First-principles data

## trigonal ScCuCdP2 (space group #156)
r2SCAN meta-GGA results
enthalpy of formation: -0.72 eV/atom

## orthorhombic BaSrCdSb2 (space group #36)
r²SCAN+rVV10 results
enthalpy of formation: -1.08 eV/atom

## rhombohedral Ti3CdB4 (space group #166)
r2SCAN meta-GGA results
enthalpy of formation: -0.84 eV/atom

## orthorhombic CsBr2Cl (space group #51)
r²SCAN+rVV10 results
enthalpy of formation: -1.16 eV/atom

## trigonal LiLa3I4 (space group #156)
r²SCAN+rVV10 results
enthalpy of formation: -1.26 eV/atom

## rhombohedral SnAs2Te3I2 (space group #166)
r²SCAN+rVV10 results
enthalpy of formation: -0.16 eV/atom

## rhombohedral NaBa4TlN2 (space group #166)
r²SCAN+rVV10 results
enthalpy of formation: -0.51 eV/atom

## monoclinic Cs2CdPb4 (space group #5)
r²SCAN+rVV10 results
enthalpy of formation: -0.19 eV/atom